Calculated properties

* Zr$_{4}$Ag$_{4}$Si$_{3}$Ge$_{5}$ (I4mm, no. 107): PET-OMAD-S (machine-learned potential) formation energy -0.47 eV/atom
* NaRaIrH$_{6}$ (F-43m, no. 216): PET-MAD-S 1.6 (machine-learned potential) formation energy -0.52 eV/atom
* MnFe$_{2}$CoNi$_{6}$ (P2$_{1}$/m, no. 11): r2SCAN formation energy -0.13 eV/atom
* Sc$_{4}$FeAl$_{3}$ (P4/mmm, no. 123): HSE06 (remark: doubtful: it includes the strain energy of another functional's geometry) formation energy -0.34 eV/atom